DFT results

CpZrCl3(ads) + AlCl3(ads) → CpZrCl2(ads) + AlCl4(ads) on Al-terminated D0_23 ZrAl3(110) was studied in r2SCAN+rVV10//rev-vdW-DF2 (remark: the same calculation in rev-vdW-DF2 missed its lab check; further bonds break past the saddle), where its activation energy relative to the separately adsorbed reactants equals 0.51 eV. Within DFT-LDA, antipolar orthorhombic (Pbca) Hf0.5Zr0.5O2 with Ga on 12.5% of the cation sites and compensating vacancies on 3.12% of the O sites (clamped to the polar phase's (001) plane at -2% biaxial strain, in its own lowest orientation, one quasi-random Hf14Zr14Ga4O62 cell) (remark: not checked against measurements) is found to have a calculated band gap (counting any defect levels) of 3.75 eV.